With r2SCAN with HSE06 band edges, we obtain for Re on C's site in 3C-SiC (F-43m) a ZPL energy for electron capture by the +2 charge state of 1.35 eV, a reorganisation energy λ for electron capture by a centre of charge +2 of 0.27 eV, a mean phonon energy of the q → q − 1 electron-capture transition with q = +2 of 76 meV, a lower bound on the Huang–Rhys factor S for electron capture in charge state +2 of 3.6, a classical energy barrier to non-radiative electron capture by the defect in charge state +2 of 1.05 eV and a 300 K emission peak width (FWHM) for capture of a CBM electron by the +2 charge state of 0.36 eV. With RPBE//rev-vdW-DF2, we obtain for the surface reaction CH2_ads → CH_ads + H_ads on NiSi(111), Ni/Si termination (remark: not checked against measurements) a reaction energy relative to isolated adsorbed species, without coadsorbate interactions of 0.05 eV. With r2SCAN with HSE06 band edges, we obtain for a Nb-for-Ti substitution (Nb(Ti)) in PZT 50/50 (R3m) (chemical potentials referenced to the elemental phases) (remark: not checked against measurements) a midgap formation energy of 0.42 eV and an equilibrium charge state for a mid-gap Fermi level of 1 e. With CCSD(T)//ωB97X-D3(BJ), we obtain for the gas-phase dissociative ionization e⁻ + SnCp(OH) → Sn(OH)⁺ + Cp + 2 e⁻ (remark: not checked against measurements) a thermodynamic threshold energy at 0 K of 9.46 eV. Calculations on BaGaGe (P6_3/mmc) (r2SCAN-optimized geometry) with LAK yield a ρλ along the a axis at constant λ of 25.5 ×10⁻¹⁶ Ω m², a c-axis ρ₀λ figure of merit in the constant-mean-free-path approximation of 28.7 ×10⁻¹⁶ Ω m² and a resistivity × mean free path (constant MFP, based on direction-averaged conductivity) of 26.5 ×10⁻¹⁶ Ω m². Calculations on the dissociation of adsorbed Al(N(CH3)2)(acac) into adsorbed Al(N(CH3)2) and adsorbed acac on the Al/Rh-terminated RhAl(110) surface (acac: acetylacetonate) with harmonic transition-state theory on r2SCAN+rVV10//rev-vdW-DF2 (remark: the same calculation in rev-vdW-DF2 missed its lab check on barriers; DFT didn't follow the whole path) yield a decadic logarithm of the forward rate coefficient in s⁻¹ at 200 °C of -1.9, a decadic logarithm of the forward rate coefficient in s⁻¹ at 300 °C of 1.0, a decadic logarithm of the forward rate coefficient in s⁻¹ at 400 °C of 3.0 and a 300 °C reverse rate constant per site at unit coverages, log10(k/s⁻¹) of 10.9. Calculations on the gas-phase dissociative electron attachment e⁻ + HfOI2 → HfI2⁻ + O with B2GP-PLYP-D3(BJ)//ωB97X-D3(BJ) (remark: not checked against measurements) yield a thermodynamic threshold energy at 0 K of 6.06 eV. Calculations on an Al–Al defect pair (Al(Si)–Al(Si)) in silicon (ground-state configuration in each charge state) with r²SCAN yield an algebraically smallest eigenvalue of Pij, the elastic dipole tensor, in the -1 charge state with EF at the valence-band edge (positive if the crystal expands) of 1.9 eV, a middle of the three eigenvalues of the elastic dipole P, charge state q = -1, Fermi level pinned at the VBM, P > 0 for expansion of 9.1 eV and a largest elastic dipole eigenvalue at charge -1, Fermi energy at the valence-band maximum (positive if the lattice expands) of 9.1 eV. With r²SCAN, we obtain for an O atom (bonded to 4 In; 2.63 Å from the defect) at interstitial H (charge +1; as a hydroxyl; nearest metals Ga at 2.5 Å, Zn at 2.6 Å, In at 2.7 Å, In at 2.9 Å and In at 3.1 Å) in amorphous In-Ga-Zn-O (In:Ga:Zn = 3:1:1) (remark: such values missed their lab check; a learned potential made the glass) a C_Q (e²qQ/h) of ¹⁷O of 1.95 MHz and an asymmetry ηQ of the quadrupole coupling tensor of 0.86. Calculations on a pair of neutral Cl and Pt atoms in vacuum (different orbitals for different spins, lowest state found) with scalar-relativistic r2SCAN yield a 2M_S at R = 0.7 Å of 1, a 2M_S at R = 0.8 Å of 1, a 2M_S at R = 0.9 Å of 1, a 2M_S at R = 1 Å of 1, a 2M_S at R = 1.1 Å of 1 and a 2M_S at R = 1.2 Å of 1. Calculations on initially bare amorphous InGaZnO4, after adsorbing 0.9 HCl per nm² (1.16 nm² cell) with r2SCAN+rVV10 (remark: one patch of a glass that a learned potential made) yield an average Bader charge, before surface modification, on surface O atoms that receive 1 added H of -1.19 e, a mean net atomic charge (Bader) after modification, surface O with 1 added H neighbours of -1.24 e, a mean length of the intact back bonds to Ga, In before the modification (surface O bonded to 1 H of the added atoms) of 1.888 Å and a mean length of the intact back bonds to Ga, In after the modification (surface O bonded to 1 H of the added atoms) of 2.013 Å. With PBEsol ΔSCF on r2SCAN+rVV10 geometries, we obtain for a C atom (in C9H10O2Ru; bonded to O and Ru) of reacted RuCpEt(CO)2 (inserted into a surface Si-N bond) on amorphous Si3N4 with 4.3 NH2 and 4.3 NH per nm² (coverage 0.86 per nm²) (remark: not checked against measurements; one small patch, and a learned potential made the glass; the surface is metastable, as it has a lower form; other products may be lower) a core-level C 1s binding-energy shift (relative to C bonded to O and Ru in gaseous RuCpEt(CO)2) of -2.64 eV. With scalar-relativistic r2SCAN, we obtain for an isolated pair of neutral Ne and Sn atoms (lowest electronic state found) an energy of the HOMO with the atoms 1.8 Å apart of -4.07 eV, an energy of the HOMO with the atoms 2 Å apart of -4.13 eV, an energy of the HOMO with the atoms 2.2 Å apart of -4.20 eV, an energy of the HOMO with the atoms 2.4 Å apart of -4.26 eV, an energy of the HOMO with the atoms 2.6 Å apart of -4.31 eV and an energy of the HOMO with the atoms 2.8 Å apart of -4.34 eV. Calculations on the reaction CHCHCCH* → CHCCHC* + H* on Ru(10-11) with r2SCAN+rVV10//rev-vdW-DF2 (remark: not checked against measurements) yield a reaction energy relative to isolated adsorbed species, without coadsorbate interactions of -0.39 eV. With ωB97M-V/SMD//B3LYP-D4, we obtain for the second transition state in the aqueous cleavage of the Ge-Ge bond of GeH(GeH3)(OH)-GeH3 (a cluster model of germanium) by HF2⁻ (3 further explicit waters, etchant at 1 mol/L, direct path with no adduct; at this point: 2 H transfers) an IAO atomic charge at the Ge centre of 1.08 e and an intrinsic atomic orbital (IAO) charge of the departing germanium of -0.14 e. With ωB97X-D3(BJ), we obtain for gaseous BH2(CO)⁻ (singlet, anion of: carbonyldihydridoboron) a distance from central B to ligand H of 1.208 Å, a boron–carbon distance of 1.428 Å, a C–B–H valence angle of 118 degrees and a H–B–H angle of 123 degrees.